DFT results

Within r2SCAN meta-GGA, rhombohedral AlMg3La4 (No. 166) is found to have a L* (CIELAB colour) of 82, a colour parameter a* of -1, a b* of 1 and a C*ab of 1.